Calculated properties

Compound  Space group  Case  Theory  Remark  Result
cubic GeTe  Fm-3m  -  rev-vdW-DF2  -  median of the optical transition energies 1.253 eV
Ba₃IrO₆  C2/m  (010) in-plane biaxial strain of -1.2%  MACE-MPA-0 (machine-learned potential)  -  volume 17.3 Å3/atom
Na₃Ba₂SrAsSb₂  Amm2  -  r2SCAN  -  a-axis lattice constant 4.916 Å; unit-cell parameter b 14.31 Å; cell parameter along the c axis 8.391 Å; ρ 4.216 g cm⁻³; average nearest-neighbour interatomic distance 3.224 Å
Fe₈Pt₆CoPd  P1̄  under 20 GPa pressure  PBEsol+DMFT  -  maximum long-time d-shell magnetic moment in the paramagnetic phase 2.457 μ_B; largest unscreened (instantaneous) d-shell local moment 2.731 μ_B
CsTlVF₂Br₄  I4̄m2  -  WC  doubtful: it includes the strain energy of another functional's geometry  heat of formation -1.68 eV per atom
K₅AgO₂Se  P4/mmm  same cell size and shape as K₅AgO₂Po  r2SCAN  -  shear modulus (VRH average) 10.59 GPa; Hill Young's modulus E_H 26.67 GPa; elastic stiffness c11 35.00 GPa; elastic stiffness c12 4.93 GPa; elastic stiffness c13 10.59 GPa
RbCrSe₂O₈  P3̄  -  HSE06  -  largest on-site spin moment 2.854 μ_B
ScTiMn4  F-43m  spins parallel  WC  -  calculated band gap E_g 0.00 eV
AuSbAs  P2₁3  under 4 GPa pressure  SCAN  -  R(589 nm) 58.67 %; 193 nm refractive index 1.143; extinction coefficient κ (λ = 193 nm) 2.066
rutile vanadium(IV) oxide  -  [110] axis strained uniaxially by -0.75%  MACE-MPA-0 (machine-learned potential)  -  energy difference ΔE with respect to the unstrained lattice 0.557 meV/atom; uniaxial stress σ (positive in tension) -2.265 GPa
FeNi₂Ga  P4/mmm  under 7.5 GPa pressure  r2SCAN  -  near-Fermi-level density of states (DOS, window half-width ≈ 0.2 eV) 0.523 states/eV per atom; mean carrier speed at the Fermi energy 3.632 10⁵ m/s; spin polarization near the Fermi level -33.70 %; largest on-site spin moment 2.913 μ_B
In7N2P5  I-4m2  -  HSE06  -  calculated band gap E_g 0.47 eV
Sn₃Si₂  R3̄m  under 2 GPa pressure  optPBE-vdW  -  volume 28.8 Å3/atom
VNiSi₃  Cmmm  -  PET-OMat-S (machine-learned potential)  doubtful: it relaxed to a cell whose proportions differ from the given one's by over 8%  shear modulus (VRH average) 57.02 GPa; Hill Young's modulus E_H 148.8 GPa; ν_VRH 0.305; polycrystalline P-wave velocity 6.629 km s⁻¹; transverse elastic wave velocity in the polycrystal 3.513 km s⁻¹; Debye temperature from elastic constants 485.8 K
LaSc₃O₆  Imm2  -  AM05  -  hole effective mass m_h* harmonically averaged over directions 1.099 m_0
LuBi3Mo4N12  C2  -  HSE06  -  ρ 7.207 g cm⁻³; average nearest-neighbour interatomic distance 1.909 Å; a-axis lattice constant 10.85 Å; unit-cell parameter b 9.816 Å; cell parameter along the c axis 6.160 Å; conventional unit cell angle β 108.1 degrees